Simulation summary

Within PBEsol+D3(BJ), a copper-on-boron substitution in cubic BAs (substitution level 1/27) is found to have a calculated widest DOS gap near the Fermi level E_F of 0.580 eV and a calculated energy gap between occupied and unoccupied states of 0.000 eV. Measurements on undoped BAs (zincblende, F-43m) find a band gap of 1.82 eV. Within r²SCAN, a gallium-on-germanium substitution in hexagonal Hf₂GeSb [P6₃/mmc] (substitution level 1/8) (remark: doubtful) is found to have an energy of substitution of 0.90 eV. Within PET-OMat-S (machine-learned potential), a (11-20)-oriented rhombohedral Ru₃Ir₃Co surface [R3m] (4.0 Å thick film) is found to have a surface energy of 2.76 J m⁻². Within PET-MAD-S 1.6 (machine-learned potential), La6PdPt3Ge4 [C2] is found to have a cell volume per atom of 25.3 A^3/atom. a (1 0 0)-oriented tetragonal Ni₂CuAl surface [I-4m2] (3.6 Å thick film) was studied in optB88-vdW (remark: doubtful: it includes the strain energy of another functional's geometry), where its surface energy equals 2.19 J m⁻². a (10-10)-oriented hexagonal Hf₂PdP₂ surface [P6₃/mmc] (13.5 Å thick film) was studied in MACE-MPA-0 (machine-learned potential), where its surface energy equals 1.70 J m⁻². Within r2SCAN+D4, a sheet of monoclinic N₂S₃Cl₂ [P2₁] (3 layers thick) (remark: doubtful) is found to have an electron affinity (EA) of 4.57 eV. Within HSE06, a neutral Sn-on-Zn antisite (site 2 of 3) in CdZn3SnO6 [R3m] (33-atom cell) is found to have a calculated widest DOS gap near the Fermi level E_F of 0.762 eV and a calculated energy gap between occupied and unoccupied states of 0.762 eV. A neutral selenium-on-tellurium antisite (next to 3 Cd and 1 Zn) in monoclinic Cd₃ZnSeTe₃ [Pm] (32-atom supercell, referenced to the pure elements) was studied in LDA (remark: doubtful: it includes the strain energy of another functional's geometry), where its energy of formation equals -0.34 eV. A neutral antimony vacancy in hexagonal Hf₃Zr₃CoSb₂ [P-62m] (27-atom supercell) was studied in PBEsol, where its density of electronic states g(E) within roughly 0.4 eV on either side of the Fermi level equals 0.950 states/eV per atom. A neutral H interstitial in Cs2ZnF5 [P4/mmm] (32-atom cell) was studied in r2SCAN+SOC (remark: doubtful: the average over energy may be far from the value at the Fermi level itself, and can even change the other way), where its density of electronic states g(E) within roughly 0.4 eV on either side of the Fermi level equals 0.469 states/eV per atom. Within GAM, CdI2-type ZrTe₂ is found to have a density of electronic states g(E) within roughly 0.4 eV on either side of the Fermi level of 0.347 states/eV per atom. a (0 1 0)-oriented orthorhombic PbSnS₃ surface [Pnma] (7.8 Å thick film) was studied in HISS, where its electron affinity (EA) equals 3.54 eV. A germanium-on-oxygen substitution in pyrite IrO₂ (substitution level 1/32) was studied in EV93, where its density of electronic states g(E) within roughly 0.4 eV on either side of the Fermi level equals 0.614 states/eV per atom. Within r²SCAN, a magnesium-on-manganese substitution in cubic MnPdCu₄ [F-43m] (substitution level 1/4) is found to have an energy of substitution of -0.41 eV. a (11-20)-oriented rhombohedral LaAg₂Zn surface [R-3m] (9.1 Å thick film) was studied in rev-vdW-DF2, where its calculated band gap E_g equals 0.00 eV. A sheet of monoclinic MnSn₂O₂Cl₂ [C2/m] (2 layers thick) was studied in rVV10 (remark: not the ground state), where its cleavage energy E_cl equals 0.40 J m⁻². a (1 1 0)-oriented cubic PdNiSb surface [F-43m] (10.4 Å thick film) was studied in PBEsol, where its surface energy equals 1.26 J m⁻². Within PBEsol, the (001) surface of BaMg2Au [Cmcm] (4.2 Å film) is found to have a work function of 3.03 eV. Within HSE06, a bismuth-on-antimony substitution in tetragonal Hf₂Sb [I4/mmm] (substitution level 1/16) is found to have an energy of substitution of 0.85 eV. Within MS-PBEl, Au5Ag [Amm2] (remark: doubtful) is found to have a density of electronic states g(E) within roughly 0.4 eV on either side of the Fermi level of 0.310 states/eV per atom. Within HISS, orthorhombic Zn₂GaNO₂ [Cmc2₁] is found to have a calculated band gap E_g of 3.45 eV. Within AM05, triclinic Ta₂WCN₂ [P1] is found to have a density of electronic states g(E) within roughly 0.4 eV on either side of the Fermi level of 0.161 states/eV per atom. Within PBEsol, a neutral tin vacancy (site 1 of 2) in tetragonal USn₃ [P4/mmm] (32-atom supercell) is found to have a mean radial shift ⟨Δr⟩ of the defect's first neighbours (negative if inward) of -0.055 Å and a maximum host-atom displacement of 0.127 Å.